Simulation summary

HSE12 gives Na2MnSnS4 (I-4) a magnetization M of 0.0 μB per atom.
TM gives ZrCdAg2Te4 (I-42m, no. 121) a volume of 33 Å3/atom.
HSE06 gives Ti2Ta2CN (P-3m1, no. 164) (remark: without LO-TO splitting) a highest optical phonon frequency at Γ of 697 cm^-1.
PBEsol gives ZnInTi2 (P4/mmm, no. 123) a ΔH_f of -0.2 eV/atom.
GFN1-xTB (tight binding) gives In6As5N (P31m) (+1% biaxial strain in the (10-10) plane) a strain-induced change in total energy of 1.257 meV atom⁻¹ and a mean in-plane stress (negative in compression) of 0.802 GPa.
LAK predicts that ordered TaW0.5Mo1.5 (P4/mmm, no. 123) has a ΔH_f of -0.2 eV/atom.
r2SCAN gives ZrMnO3 (R-3, no. 148) a density of 5.275 g/cm3, an average nearest-neighbor distance of 2.059 Å, a lattice constant a of 5.427 Å, a unit-cell parameter c of 14.38 Å and a mean distance between the zirconium site and the 6 closest atoms of 2.117 Å.
r2SCAN gives MgSbSe2I (C2/m, no. 12) (ε_[100] = -0.8%, uniaxial) a lattice constant a of 13.44 Å, a b lattice parameter of 4.066 Å, a unit-cell parameter c of 10.36 Å, a density of 5.059 g/cm3, an average nearest-neighbor distance of 2.702 Å and a smallest first-neighbour distance of iodine of 2.844 Å.